First-principles data

added Tl atom in organosilicate glass (SiCOH), methyl-to-silicon ratio 2:3, charge 0, mean over cells' lowest sites
functional: r²SCAN
remark: this method missed its lab check; the glass is a bond-switching model
distance from Tl to its nearest atom: 2.94 Å